SrCa2Se3 [P-3m1] by mBJ => hole mass (harmonic mean over directions) 0.530 m_e